Crystal, Symmetry, Method, Volume [Å³ per atom]
NbMoB2, Amm2, SevenNet-0 (machine-learned potential), 11.0